DFT results

With DFT (r2SCAN), we obtain for NiTi6P2 in P-62m an interband contribution to ε_2 at 3 eV of 15 and an interband contribution to ε_2 at 5 eV of 7.3.
Calculations on Ga3Ir2Sr in Cmcm with DFT (r2SCAN) yield an interband contribution to ε_2 at 0.5 eV of 57, an interband contribution to ε_2 at 0.75 eV of 58, an interband contribution to ε_2 at 1 eV of 46, an interband contribution to ε_2 at 1.25 eV of 29, an interband contribution to ε_2 at 1.5 eV of 20 and an interband contribution to ε_2 at 2 eV of 11.
Calculations on Ca2Ni2In in Cmmm with DFT (r2SCAN) yield an interband contribution to ε_2 at 3 eV of 9.0 and an interband contribution to ε_2 at 5 eV of 3.5.
With DFT (r2SCAN), we obtain for PtTaSi in Pnma an interband contribution to ε_2 at 3 eV of 15 and an interband contribution to ε_2 at 5 eV of 11.
With DFT (r2SCAN), we obtain for Zn2Y in Imma an interband contribution to ε_2 at 0.5 eV of 61, an interband contribution to ε_2 at 0.75 eV of 58, an interband contribution to ε_2 at 1 eV of 38, an interband contribution to ε_2 at 1.25 eV of 23, an interband contribution to ε_2 at 1.5 eV of 20 and an interband contribution to ε_2 at 2 eV of 12.
Calculations on GaAu11La in C2/m with DFT (r2SCAN) yield an interband contribution to ε_2 at 3 eV of 10 and an interband contribution to ε_2 at 5 eV of 5.5.
With DFT (r2SCAN), we obtain for Zn2Ir2Sr in I4/mmm an interband contribution to ε_2 at 0.5 eV of 25, an interband contribution to ε_2 at 0.75 eV of 20, an interband contribution to ε_2 at 1 eV of 22, an interband contribution to ε_2 at 1.25 eV of 23, an interband contribution to ε_2 at 1.5 eV of 25 and an interband contribution to ε_2 at 2 eV of 30.
With DFT (r2SCAN), we obtain for Pd2AgGa2 in P4/mbm an interband contribution to ε_2 at 3 eV of 12 and an interband contribution to ε_2 at 5 eV of 6.1.